Computed values

crystal & symmetry & method & minimum first-shell distance around Ga [angstrom] & longest Ga bond length in the first coordination shell [angstrom] \\
\hline
As$_{4}$B$_{2}$GaIn & Cm & r²SCAN & 2.423 & 2.516 \\